Simulation summary

At the r2SCAN level, Zr15Ni16Sn16Sb (I-43m) (remark: the magnetic order is undecided) shows a largest local moment of 0.11 Bohr magnetons, a magnetization of 0.01 T and an absolute spin polarisation at the Fermi level of 0.00 %.